{"compound": "TiWCo3Al3", "space_group": "P-4m2, No. 115", "system": "neutral cobalt-site vacancy (VCo) (next to 4 Al, 4 Co and 4 W), 32-atom supercell", "method": "DFT-HSE06", "DOS near E_F (about ±0.4 eV) [states/eV per atom]": 0.292, "spin polarization around the Fermi energy [%]": -19.35, "total spin magnetic moment of the cell [μ_B]": 25.27, "largest local spin magnetic moment μ_spin [μ_B]": 2.129}
{"compound": "HfNbNiGe2", "space_group": "C2/m, No. 12", "method": "DFT-PBEsol", "DOS near E_F (about ±0.4 eV) [states/eV per atom]": 0.502}
{"compound": "HfNi4Au", "space_group": "F-43m, No. 216", "method": "HSE03", "DOS near E_F (about ±0.4 eV) [states/eV per atom]": 0.472}
{"compound": "Ca3Ta3WN7Cl", "space_group": "Cm, No. 8", "system": "near configuration", "method": "r²SCAN+SOC", "DOS near E_F (about ±0.4 eV) [states/eV per atom]": 0.346}
{"compound": "Y2CoAuC", "space_group": "Cmmm, No. 65", "method": "DFT-r2SCAN", "DOS near E_F (about ±0.4 eV) [states/eV per atom]": 0.433}
{"compound": "WNiAl2", "space_group": "Fm-3m, No. 225", "system": "copper substituting for nickel (CuNi), 1 out of 8", "method": "DFT (LDA)", "DOS near E_F (about ±0.4 eV) [states/eV per atom]": 0.787}
{"compound": "Ti2IrCo", "space_group": "R-3m, No. 166", "system": "rhodium substituting for cobalt (RhCo), 1 out of 8", "method": "DFT-r2SCAN", "DOS near E_F (about ±0.4 eV) [states/eV per atom]": 0.591, "spin polarization around the Fermi energy [%]": 3.80, "total spin magnetic moment of the cell [μ_B]": 1.711, "largest local spin magnetic moment μ_spin [μ_B]": 1.684}
{"compound": "Nb3Rh", "space_group": "Pm-3n, No. 223", "method": "optB88-vdW", "DOS near E_F (about ±0.4 eV) [states/eV per atom]": 0.946}